Calculated properties

sodium chloride (100) deposited on barium tritelluride (001) by r²SCAN+rVV10 -> W_sep 0.145 J/m^2, shortest film–substrate distance 3.25 Å, interface dipole -0.0734 eV